Computed values

* orthorhombic molybdenum nickel boride: HSE06 (remark: doubtful: it includes the strain energy of another functional's geometry) E_f -0.50 eV/atom
* Ti4WMo3C4 (No. 160): r²SCAN+SOC E_f -0.46 eV/atom
* TaIr2In (No. 225): LDA E_f -0.20 eV/atom
* Ca2Pd3 (Immm): optB88-vdW (remark: doubtful: it includes the strain energy of another functional's geometry) E_f -0.75 eV/atom
* Sr2AuP (No. 225): r²SCAN E_f -1.04 eV/atom
* cobalt metaborate (No. 15): r²SCAN (remark: not the ground state) E_f -2.15 eV/atom
* BaCu2GaS4 (I-42m): MS-PBEl (remark: doubtful: it includes the strain energy of another functional's geometry) E_f -0.78 eV/atom
* MgPbSn4S6 (No. 10): r²SCAN E_f -0.63 eV/atom
* ScCu4Zn (No. 216): SCAN+rVV10 E_f -0.26 eV/atom
* Ge3Si11 (No. 160): optPBE-vdW (remark: doubtful: it includes the strain energy of another functional's geometry) E_f 0.02 eV/atom
* HfTaN (No. 65): HSE06 E_f -1.07 eV/atom
* BeAg2SiS4 (I-4): HSE06 (remark: doubtful: it includes the strain energy of another functional's geometry) E_f -0.66 eV/atom
* TiSiC2 (No. 160): r²SCAN+D3(BJ) E_f -0.28 eV/atom
* Al3PAsSb (Cm): HSE06 E_f -0.52 eV/atom
* Hf4GeSn3 (No. 215): AM05 (remark: doubtful: it includes the strain energy of another functional's geometry) E_f 0.75 eV/atom
* Ti3AlB (No. 221): HSE06 E_f -0.48 eV/atom